First-principles data

Compound & Space group & Method & Shear modulus (Hill average) [GPa] & Young's modulus (Hill average) [GPa] & Poisson's ratio (Hill average) & Longitudinal speed of sound in a polycrystal [km/s] & Transverse speed of sound in a polycrystal [km/s] & Elastic Debye temperature [K] \\
\hline
Mn$_{3}$Al$_{2}$B$_{2}$ & Cmmm, No. 65 & PET-OMat-S (machine-learned potential) & 93.84 & 232.8 & 0.240 & 7.000 & 4.092 & 623.5 \\